{"formula": "FeRuAlP", "sg": "Pmm2", "case": "2 + 2 superlattice", "xc": "PBEsol+DMFT", "long-time d-shell moment in the paramagnet (maximum over sites) [μB]": 1.432, "maximum instantaneous local moment of a d shell [μB]": 2.130, "quasiparticle mass enhancement": 1.942}
{"formula": "BiNbO4", "sg": "Cmc2_1", "xc": "LDA", "heat of formation [eV per atom]": -2.5}
{"formula": "Co2PdNi3", "sg": "P3m1", "xc": "r²SCAN", "computed E_gap [eV]": 0.0}
{"formula": "Co6Al5Ge", "sg": "Cmmm", "xc": "WC", "computed E_gap [eV]": 0.0}
{"formula": "Ti2Ni", "sg": "I4/mmm", "xc": "HSE06", "computed E_gap [eV]": 0.0}
{"formula": "Co2AsTe2", "case": "freestanding sheet", "xc": "HISS+SOC", "remark": "doubtful", "work function φ [eV]": 5.3}
{"formula": "Ca2Ni3CuSi2", "sg": "P3m1", "xc": "WC", "D(E) averaged from about 0.4 eV below to about 0.4 eV above E_F [states/eV per atom]": 0.506}
{"formula": "KRbGd2Se2S2", "sg": "Pm", "case": "(2+2) SL", "xc": "MACE-MPA-0 (machine-learned potential)", "arithmetic mean of the Voigt and Reuss shear moduli [GPa]": 22.40, "modulus of elasticity (Hill average) [GPa]": 55.23, "isotropic Poisson ratio (VRH)": 0.233, "longitudinal sound velocity v_l (polycrystalline) [km/s]": 3.726, "transverse sound velocity v_t of the polycrystalline aggregate [km/s]": 2.199, "Debye temperature from elastic wave velocities [K]": 234.4}
{"formula": "NiRuAl3", "sg": "Cmme", "case": "(2+2) SL", "xc": "r²SCAN", "mean atomic volume [A^3/atom]": 13}
{"formula": "Y2Pt4PbGe", "sg": "P-6m2", "case": "(2+2) SL", "xc": "PET-OMat-S (machine-learned potential)", "mean atomic volume [A^3/atom]": 20}
{"formula": "ZrCuSiAs-type LaZnAsO", "sg": "P4/nmm", "xc": "PBEsol", "mean atomic volume [A^3/atom]": 18}
{"formula": "IrGa", "sg": "Pnma", "xc": "MS-B86bl", "D(E) averaged from about 0.4 eV below to about 0.4 eV above E_F [states/eV per atom]": 0.532}